First-principles data

* cubic BAs (space group F-43m), interstitial O, neutral, 1e20 defects/cm³: PBEsol (partly with r2SCAN force constants) + T-matrix and Boltzmann transport (remark: the same calculation in r2SCAN missed its lab check; from a small supercell, whose images affect the defect strongly; rough, as an atom is too loosely held to be harmonic) average rate of phonon scattering by defects at 1.5 THz 1.3 ns⁻¹, average rate of phonon scattering by defects at 2 THz 0.47 ns⁻¹, average rate of phonon scattering by defects at 3 THz 2.9 ns⁻¹, average rate of phonon scattering by defects at 4 THz 29 ns⁻¹, average rate of phonon scattering by defects at 6 THz 41 ns⁻¹, average rate of phonon scattering by defects at 8 THz 36 ns⁻¹
* α-Al2O3 (space group R-3c), Cl on O's site, charge +1, no free-carrier scattering, 1e20 defects/cm³: PBEsol (partly with r2SCAN force constants) + T-matrix and Boltzmann transport (remark: the same calculation in r2SCAN missed its lab check on dopants that give free carriers; the defect's scattering is probably a little low) average rate of phonon scattering by defects at 2 THz 0.32 ns⁻¹, average rate of phonon scattering by defects at 3 THz 1.8 ns⁻¹, average rate of phonon scattering by defects at 4 THz 7.7 ns⁻¹, average rate of phonon scattering by defects at 6 THz 120 ns⁻¹, average rate of phonon scattering by defects at 8 THz 130 ns⁻¹, average rate of phonon scattering by defects at 12 THz 130 ns⁻¹
* diamond (C), substitutional Mn, charge +1, 2 unpaired electrons, no free-carrier scattering, 1e20 defects/cm³: PBEsol (partly with r2SCAN force constants) + T-matrix and Boltzmann transport (remark: the same calculation in r2SCAN missed its lab check on dopants that give free carriers; leaves out scattering by the defect's spin or reorientation; from a small supercell, whose images affect the defect strongly) average rate of phonon scattering by defects at 4 THz 2.3 ns⁻¹, average rate of phonon scattering by defects at 6 THz 200 ns⁻¹, average rate of phonon scattering by defects at 8 THz 120 ns⁻¹, average rate of phonon scattering by defects at 12 THz 64 ns⁻¹, average rate of phonon scattering by defects at 16 THz 150 ns⁻¹, average rate of phonon scattering by defects at 24 THz 110 ns⁻¹
* periclase (MgO), substitutional Mn impurity at the Mg site, neutral, 5 unpaired electrons, 1e20 defects/cm³: PBEsol (partly with r2SCAN force constants) + T-matrix and Boltzmann transport (remark: the same calculation in r2SCAN missed its lab check; leaves out scattering by the defect's spin or reorientation) average rate of phonon scattering by defects at 2 THz 0.22 ns⁻¹, average rate of phonon scattering by defects at 3 THz 1.7 ns⁻¹, average rate of phonon scattering by defects at 4 THz 12 ns⁻¹, average rate of phonon scattering by defects at 6 THz 140 ns⁻¹, average rate of phonon scattering by defects at 8 THz 32 ns⁻¹, average rate of phonon scattering by defects at 12 THz 48 ns⁻¹
* c-Si, substitutional Pb, neutral, 1e20 defects/cm³: HSE06 (partly with r2SCAN force constants) + T-matrix and Boltzmann transport (remark: the same calculation in r2SCAN missed its lab check) average rate of phonon scattering by defects at 1 THz 1.9 ns⁻¹, average rate of phonon scattering by defects at 1.5 THz 31 ns⁻¹, average rate of phonon scattering by defects at 2 THz 900 ns⁻¹, average rate of phonon scattering by defects at 3 THz 46 ns⁻¹, average rate of phonon scattering by defects at 4 THz 70 ns⁻¹, average rate of phonon scattering by defects at 6 THz 89 ns⁻¹
* zinc-blende GaAs (space group F-43m), Sb on Ga's site, charge +1, 1 unpaired electron, no free-carrier scattering, 1e20 defects/cm³: r2SCAN + T-matrix and Boltzmann transport (remark: this method missed its lab check on dopants that give free carriers; the defect's scattering is probably a little low; leaves out scattering by the defect's spin or reorientation) average rate of phonon scattering by defects at 0.5 THz 0.30 ns⁻¹, average rate of phonon scattering by defects at 1 THz 13 ns⁻¹, average rate of phonon scattering by defects at 1.5 THz 210 ns⁻¹, average rate of phonon scattering by defects at 2 THz 81 ns⁻¹, average rate of phonon scattering by defects at 3 THz 42 ns⁻¹, average rate of phonon scattering by defects at 4 THz 10 ns⁻¹
* 4H-SiC, substitutional Zr impurity at the C site, 4H polytype, quasi-cubic (k) C site, charge +1, 1 unpaired electron, Zr relaxed off the site, no free-carrier scattering, 1e20 defects/cm³: PBEsol (partly with r2SCAN force constants) + T-matrix and Boltzmann transport (remark: the same calculation in r2SCAN missed its lab check on dopants that give free carriers; the defect's scattering is probably a little low; leaves out scattering by the defect's spin or reorientation; from a small supercell, whose images affect the defect strongly) average rate of phonon scattering by defects at 2 THz 1.4 ns⁻¹, average rate of phonon scattering by defects at 3 THz 13 ns⁻¹, average rate of phonon scattering by defects at 4 THz 280 ns⁻¹, average rate of phonon scattering by defects at 6 THz 200 ns⁻¹, average rate of phonon scattering by defects at 8 THz 230 ns⁻¹, average rate of phonon scattering by defects at 12 THz 250 ns⁻¹
* monoclinic HfO$_{2}$ (space group P2$_{1}$/c), substitutional P impurity at the Hf site, charge +1, P relaxed off the site, no free-carrier scattering, 1e20 defects/cm³: PBEsol (partly with r2SCAN force constants) + T-matrix and Boltzmann transport (remark: the same calculation in r2SCAN missed its lab check on dopants that give free carriers; the defect's scattering is probably a little low; the host's anharmonic force constants fit less well than usual) average rate of phonon scattering by defects at 1.5 THz 22 ns⁻¹, average rate of phonon scattering by defects at 2 THz 91 ns⁻¹, average rate of phonon scattering by defects at 3 THz 110 ns⁻¹, average rate of phonon scattering by defects at 4 THz 120 ns⁻¹, average rate of phonon scattering by defects at 6 THz 130 ns⁻¹, average rate of phonon scattering by defects at 8 THz 170 ns⁻¹
* zinc-blende InAs (space group F-43m), substitutional Sc impurity at the In site, neutral, 1e20 defects/cm³: HSE06 (partly with r2SCAN force constants) + T-matrix and Boltzmann transport (remark: the same calculation in r2SCAN missed its lab check) average rate of phonon scattering by defects at 0.5 THz 0.13 ns⁻¹, average rate of phonon scattering by defects at 1 THz 3.5 ns⁻¹, average rate of phonon scattering by defects at 1.5 THz 28 ns⁻¹, average rate of phonon scattering by defects at 2 THz 47 ns⁻¹
* wurtzite ZnO, substitutional Mo impurity at the Zn site, charge +4, no free-carrier scattering, 1e20 defects/cm³: HSE06 (partly with r2SCAN force constants) + T-matrix and Boltzmann transport (remark: the same calculation in r2SCAN missed its lab check on dopants that give free carriers; the defect's scattering is probably a little low; the change in the bonds probably reaches beyond the atoms calculated; the longest shear waves are probably too slow; rough, as an atom is too loosely held to be harmonic) average rate of phonon scattering by defects at 0.5 THz 0.43 ns⁻¹, average rate of phonon scattering by defects at 1 THz 6.9 ns⁻¹
* β-Si$_{3}$N$_{4}$ (space group P6$_{3}$/m), substitutional La impurity at the Si site, charge -1, La relaxed off the site, like an interstitial beside a vacancy, no free-carrier scattering, 1e20 defects/cm³: HSE06 (partly with r2SCAN force constants) + T-matrix and Boltzmann transport (remark: the same calculation in r2SCAN missed its lab check on dopants that give free carriers; the defect's scattering is probably a little low; this method makes the pure crystal's conductivity far too high) average rate of phonon scattering by defects at 2 THz 15 ns⁻¹, average rate of phonon scattering by defects at 3 THz 120 ns⁻¹, average rate of phonon scattering by defects at 4 THz 63 ns⁻¹, average rate of phonon scattering by defects at 6 THz 180 ns⁻¹, average rate of phonon scattering by defects at 8 THz 240 ns⁻¹, average rate of phonon scattering by defects at 12 THz 200 ns⁻¹
* BN (space group F-43m), interstitial Li, charge +1, no free-carrier scattering, 1e20 defects/cm³: r2SCAN + T-matrix and Boltzmann transport (remark: this method missed its lab check on dopants that give free carriers; the defect's scattering is probably a little low) average rate of phonon scattering by defects at 3 THz 0.037 ns⁻¹, average rate of phonon scattering by defects at 4 THz 0.12 ns⁻¹, average rate of phonon scattering by defects at 6 THz 0.63 ns⁻¹, average rate of phonon scattering by defects at 8 THz 2.1 ns⁻¹, average rate of phonon scattering by defects at 12 THz 13 ns⁻¹, average rate of phonon scattering by defects at 16 THz 53 ns⁻¹
* wurtzite GaN (space group P63mc), In on Ga's site, neutral, 1e20 defects/cm³: PBEsol (partly with r2SCAN force constants) + T-matrix and Boltzmann transport (remark: the same calculation in r2SCAN missed its lab check) average rate of phonon scattering by defects at 1 THz 0.040 ns⁻¹, average rate of phonon scattering by defects at 1.5 THz 0.26 ns⁻¹, average rate of phonon scattering by defects at 2 THz 1.2 ns⁻¹, average rate of phonon scattering by defects at 3 THz 27 ns⁻¹, average rate of phonon scattering by defects at 4 THz 71 ns⁻¹, average rate of phonon scattering by defects at 6 THz 24 ns⁻¹
* α-Ga$_{2}$O$_{3}$, substitutional Zr impurity at the Ga site, charge +1, no free-carrier scattering, 1e20 defects/cm³: HSE06 (partly with r2SCAN force constants) + T-matrix and Boltzmann transport (remark: the same calculation in r2SCAN missed its lab check on dopants that give free carriers; the defect's scattering is probably a little low) average rate of phonon scattering by defects at 1.5 THz 0.49 ns⁻¹, average rate of phonon scattering by defects at 2 THz 1.9 ns⁻¹, average rate of phonon scattering by defects at 3 THz 25 ns⁻¹, average rate of phonon scattering by defects at 4 THz 70 ns⁻¹, average rate of phonon scattering by defects at 6 THz 35 ns⁻¹, average rate of phonon scattering by defects at 8 THz 90 ns⁻¹
* zinc indium gallium oxide (ZnInGaO$_{4}$) (space group R3m), oxygen vacancies, ordered model, (1 Zn + 3 In)-coordinated O site, charge +2, no free-carrier scattering, 1e20 defects/cm³: r2SCAN + T-matrix and Boltzmann transport (remark: this method missed its lab check on dopants that give free carriers; the defect's scattering is probably a little low; the real, disordered material conducts heat much less well; a lower structure may have been missed; this charge state may not be the stable one) average rate of phonon scattering by defects at 0.5 THz 0.034 ns⁻¹, average rate of phonon scattering by defects at 1 THz 0.58 ns⁻¹, average rate of phonon scattering by defects at 1.5 THz 3.6 ns⁻¹, average rate of phonon scattering by defects at 2 THz 15 ns⁻¹, average rate of phonon scattering by defects at 3 THz 54 ns⁻¹, average rate of phonon scattering by defects at 4 THz 61 ns⁻¹
* zinc-blende Ge$_{0.5}$Si$_{0.5}$ (space group F-43m), substitutional Be impurity at the Ge site, ordered model, charge -2, no free-carrier scattering, 1e20 defects/cm³: HSE06 (partly with r2SCAN force constants) + T-matrix and Boltzmann transport (remark: the same calculation in r2SCAN missed its lab check on dopants that give free carriers; from a small supercell, whose images affect the defect strongly; the real, disordered material conducts heat much less well) average rate of phonon scattering by defects at 0.5 THz 0.0097 ns⁻¹, average rate of phonon scattering by defects at 1 THz 0.15 ns⁻¹, average rate of phonon scattering by defects at 1.5 THz 0.73 ns⁻¹, average rate of phonon scattering by defects at 2 THz 2.3 ns⁻¹, average rate of phonon scattering by defects at 3 THz 16 ns⁻¹, average rate of phonon scattering by defects at 4 THz 58 ns⁻¹
* zinc-blende AlAs (space group F-43m), interstitial B, charge +1, no free-carrier scattering, 1e20 defects/cm³: HSE06 (partly with r2SCAN force constants) + T-matrix and Boltzmann transport (remark: the same calculation in r2SCAN missed its lab check on dopants that give free carriers; the defect's scattering is probably a little low; from a small supercell, whose images affect the defect strongly) average rate of phonon scattering by defects at 0.5 THz 0.060 ns⁻¹, average rate of phonon scattering by defects at 1 THz 1.5 ns⁻¹, average rate of phonon scattering by defects at 1.5 THz 24 ns⁻¹, average rate of phonon scattering by defects at 2 THz 190 ns⁻¹, average rate of phonon scattering by defects at 3 THz 67 ns⁻¹, average rate of phonon scattering by defects at 4 THz 58 ns⁻¹
* zinc-blende InP (space group F-43m), O on P's site, neutral, 1 unpaired electron, 1e20 defects/cm³: r2SCAN + T-matrix and Boltzmann transport (remark: this method missed its lab check; leaves out scattering by the defect's spin or reorientation) average rate of phonon scattering by defects at 0.5 THz 0.016 ns⁻¹, average rate of phonon scattering by defects at 1 THz 0.45 ns⁻¹, average rate of phonon scattering by defects at 1.5 THz 4.1 ns⁻¹, average rate of phonon scattering by defects at 2 THz 26 ns⁻¹, average rate of phonon scattering by defects at 3 THz 11 ns⁻¹
* bixbyite In2O3 (space group Ia-3), Rh on In's site, S6-symmetric In site, neutral, 1e20 defects/cm³: PBEsol (partly with r2SCAN force constants) + T-matrix and Boltzmann transport (remark: the same calculation in r2SCAN missed its lab check) average rate of phonon scattering by defects at 0.5 THz 0.012 ns⁻¹, average rate of phonon scattering by defects at 1 THz 0.15 ns⁻¹, average rate of phonon scattering by defects at 1.5 THz 0.68 ns⁻¹, average rate of phonon scattering by defects at 2 THz 2.2 ns⁻¹, average rate of phonon scattering by defects at 3 THz 23 ns⁻¹, average rate of phonon scattering by defects at 4 THz 34 ns⁻¹
* wurtzite InN (space group P63mc), F on N's site, charge +2, no free-carrier scattering, 1e20 defects/cm³: HSE06 (partly with r2SCAN force constants) + T-matrix and Boltzmann transport (remark: the same calculation in r2SCAN missed its lab check on dopants that give free carriers; the defect's scattering is probably a little low) average rate of phonon scattering by defects at 0.5 THz 0.012 ns⁻¹, average rate of phonon scattering by defects at 1 THz 0.27 ns⁻¹, average rate of phonon scattering by defects at 1.5 THz 2.6 ns⁻¹, average rate of phonon scattering by defects at 2 THz 39 ns⁻¹, average rate of phonon scattering by defects at 3 THz 61 ns⁻¹, average rate of phonon scattering by defects at 4 THz 52 ns⁻¹
* cubic AlP, substitutional Mo impurity at the Al site, charge +1, 2 unpaired electrons, no free-carrier scattering, 1e20 defects/cm³: HSE06 (partly with r2SCAN force constants) + T-matrix and Boltzmann transport (remark: the same calculation in r2SCAN missed its lab check on dopants that give free carriers; the defect's scattering is probably a little low; leaves out scattering by the defect's spin or reorientation) average rate of phonon scattering by defects at 1 THz 0.31 ns⁻¹, average rate of phonon scattering by defects at 1.5 THz 2.2 ns⁻¹, average rate of phonon scattering by defects at 2 THz 13 ns⁻¹, average rate of phonon scattering by defects at 3 THz 210 ns⁻¹, average rate of phonon scattering by defects at 4 THz 87 ns⁻¹, average rate of phonon scattering by defects at 6 THz 71 ns⁻¹
* wurtzite BeO (space group P63mc), vacancy on O's site, neutral, 1e20 defects/cm³: PBEsol (partly with r2SCAN force constants) + T-matrix and Boltzmann transport (remark: the same calculation in r2SCAN missed its lab check; a lower structure may have been missed; this charge state may not be the stable one) average rate of phonon scattering by defects at 3 THz 0.36 ns⁻¹, average rate of phonon scattering by defects at 4 THz 1.1 ns⁻¹, average rate of phonon scattering by defects at 6 THz 6.1 ns⁻¹, average rate of phonon scattering by defects at 8 THz 21 ns⁻¹, average rate of phonon scattering by defects at 12 THz 67 ns⁻¹, average rate of phonon scattering by defects at 16 THz 78 ns⁻¹
* rutile SnO$_{2}$ (space group P4$_{2}$/mnm), substitutional Sc impurity at the Sn site, charge -1, no free-carrier scattering, 1e20 defects/cm³: PBEsol (partly with r2SCAN force constants) + T-matrix and Boltzmann transport (remark: the same calculation in r2SCAN missed its lab check on dopants that give free carriers; the defect's scattering is probably a little low) average rate of phonon scattering by defects at 1.5 THz 0.43 ns⁻¹, average rate of phonon scattering by defects at 2 THz 1.3 ns⁻¹, average rate of phonon scattering by defects at 3 THz 9.3 ns⁻¹, average rate of phonon scattering by defects at 4 THz 27 ns⁻¹, average rate of phonon scattering by defects at 6 THz 33 ns⁻¹, average rate of phonon scattering by defects at 8 THz 53 ns⁻¹
* cubic AlSb, substitutional P impurity at the Sb site, neutral, 1e20 defects/cm³: r2SCAN + T-matrix and Boltzmann transport (remark: this method missed its lab check) average rate of phonon scattering by defects at 0.5 THz 0.042 ns⁻¹, average rate of phonon scattering by defects at 1 THz 0.74 ns⁻¹, average rate of phonon scattering by defects at 1.5 THz 5.7 ns⁻¹, average rate of phonon scattering by defects at 2 THz 26 ns⁻¹, average rate of phonon scattering by defects at 3 THz 88 ns⁻¹